Calculated properties

We ran r2SCAN on HSE06 geometries on a Cu interstitial defect adjacent to a B-for-Si substitution in α-quartz SiO<sub>2</sub> (q = -1, S = 1/2, approximately C2 symmetry) (remark: this charge is never the stable one) and found that its net spin on all the B atoms is 0.00 electrons, its net spin on all the Cu atoms is 0.33 electrons, its net spin on all the O atoms is 0.45 electrons and its net spin on all the Si atoms is 0.22 electrons. We ran hybrid DFT (HSE06) on substitutional Ga adjacent to substitutional B in c-Si (q = -1, S = 1/2, approximately C_3v symmetry) (remark: probably depends on the cell's size) and found that its net spin on all the B atoms is 0.24 electrons, its net spin on all the Ga atoms is 0.11 electrons and its net spin on all the Si atoms is 0.65 electrons. We ran hybrid DFT (HSE06) on B on Si's site next to C on N's site in β-Si3N4 [P63/m] (charge -1, spin 1/2, on the N site with 3 Si at a mean 1.73 Å, about Cs symmetry) and found that its net spin on all the B atoms is 0.00 electrons, its net spin on all the C atoms is 0.74 electrons, its net spin on all the N atoms is 0.20 electrons and its net spin on all the Si atoms is 0.06 electrons. We ran hybrid DFT (HSE06) on B on Si's site next to a vacancy of N in Si2N2O [Cmc21] (charge -1, spin 1/2, about C1 symmetry) (remark: this charge is never the stable one) and found that its net spin on all the B atoms is 0.28 electrons, its net spin on all the N atoms is 0.17 electrons, its net spin on all the O atoms is 0.09 electrons and its net spin on all the Si atoms is 0.47 electrons. When B on C's site next to a vacancy of C in 4H-SiC [P63mc] (4H polytype, charge 0, spin 1/2, on the quasi-cubic site of C and the quasi-cubic site of C, about C1 symmetry) is calculated with PBEsol on HSE06 geometries, the net spin on all the B atoms is 0.01 electrons, the net spin on all the C atoms is 0.32 electrons and the net spin on all the Si atoms is 0.67 electrons. We ran r2SCAN on HSE06 geometries on a N self-interstitial adjacent to a B-for-Ga substitution in wurtzite GaN [P6<sub>3</sub>mc] (net charge 0, electron spin 1/2, roughly Cs local symmetry) and found that its net spin on all the B atoms is 0.00 electrons, its net spin on all the Ga atoms is 0.05 electrons and its net spin on all the N atoms is 0.95 electrons. When a H interstitial defect adjacent to the N vacancy in h-BN [P6<sub>3</sub>/mmc] (lattice parameters fixed at measured values, defect charge -1, total spin 1/2, approximate point group Cs) is calculated with r2SCAN on HSE06 geometries, the net spin on all the B atoms is 0.88 electrons, the net spin on all the H atoms is 0.04 electrons and the net spin on all the N atoms is 0.08 electrons. We ran PBEsol on HSE06 geometries on a B-vacancy complex in cubic diamond (C) (defect charge -1, total spin 1, approximate point group C3v) and found that its net spin on all the B atoms is -0.03 electrons and its net spin on all the C atoms is 2.03 electrons. When the Si vacancy adjacent to a B-for-Ge substitution in zinc-blende Si<sub>0.5</sub>Ge<sub>0.5</sub> (atomically ordered alloy, nearly Cs-symmetric defect with q = 0 and S = 1/2) is calculated with r2SCAN on HSE06 geometries, the net spin on all the B atoms is 0.00 electrons, the net spin on all the Ge atoms is 0.71 electrons and the net spin on all the Si atoms is 0.29 electrons.